Calculated properties

Compound & Method & Remark & Δ‡H at 298 K (singlet PES, referenced to separated reactants) [kJ mol⁻¹] \\
\hline
reaction of Al(C$_{2}$H$_{5}$)(CH$_{3}$O)$_{2}$ with CH$_{3}$OH to form Al(CH$_{3}$O)$_{3}$ and C$_{2}$H$_{6}$ in the gas phase & PW6B95-D3(BJ)//ωB97X-D3(BJ) & the same calculation in ωB97M-V missed its lab check on activation energies & -11.9 \\
gas-phase ligand exchange between SiH$_{2}$(OCH$_{3}$)$_{2}$ and BH$_{3}$ to form SiH$_{3}$OCH$_{3}$ and BH$_{2}$OCH$_{3}$ & r2SCAN-D4//ωB97X-D3(BJ) & not checked against measurements & -26.1 \\
reaction of SiH$_{2}$Cl$_{2}$ with HBr to form SiH$_{2}$BrCl and HCl in the gas phase & PW6B95-D3(BJ)//ωB97X-D3(BJ) & the same calculation in ωB97M-V missed its lab check on activation energies & 135.5 \\
homogeneous gas reaction in which PtCl2(CO) oxidatively adds PH3 to afford PtH(PH2)Cl2(CO) & CCSD(T)//ωB97X-D3(BJ) & the same calculation in ωB97M-V missed its lab check on activation energies; its basis overbinds saddles with such heavy atoms, so the barrier is probably too low & -76.0 \\
the gas-phase ligand exchange Ti(CH3CH(CH3)O)4 + SiH2Cl2 → Ti(CH3CH(CH3)O)3Cl + SiH2ClOCH(CH3)2 & ωB97M-V//ωB97X-D3(BJ) & not checked against measurements & -3.7 \\
the gas-phase ligand exchange InH(CH3)2 + SiH4 → InH2(CH3) + SiH3CH3 & PBE0-D3(BJ)//ωB97X-D3(BJ) & not checked against measurements & 112.2 \\
the gas-phase protolysis BCl(CH3)2 + HCl → BCl2CH3 + CH4 & ωB97M-V//ωB97X-D3(BJ) & this method missed its lab check on activation energies & 105.5 \\
the gas-phase protolysis InCl3 + CH3C(O)OH → In(CH3C(O)O)Cl2 + HCl & PBE0-D3(BJ)//ωB97X-D3(BJ) & the same calculation in ωB97M-V missed its lab check on activation energies; the saddle lies below the separated products & -8.3 \\
reaction of BH(CH$_{3}$)$_{2}$ with H$_{2}$ to form BH$_{2}$CH$_{3}$ and CH$_{4}$ in the gas phase & PW6B95-D3(BJ)//ωB97X-D3(BJ) & the same calculation in ωB97M-V missed its lab check on activation energies & 93.1 \\
reaction of AlF$_{3}$ with PH$_{3}$ to form Al(PH$_{2}$)F$_{2}$ and HF in the gas phase & CCSD(T)//ωB97X-D3(BJ) & the same calculation in ωB97M-V missed its lab check on activation energies; the saddle lies below the separated products & 96.6 \\
the gas-phase ligand exchange GeH4 + SiCl4 → GeH3Cl + SiHCl3 & PBE0-D3(BJ)//ωB97X-D3(BJ) & not checked against measurements & 184.8 \\
gas-phase ligand exchange Ti(N(CH3)2)4 + Al(CH3)2Cl → Ti(N(CH3)2)3Cl + Al(N(CH3)2)(CH3)2 & PW6B95-D3(BJ)//ωB97X-D3(BJ) & not checked against measurements; the saddle lies below the separated products; a lower saddle may exist & -80.3 \\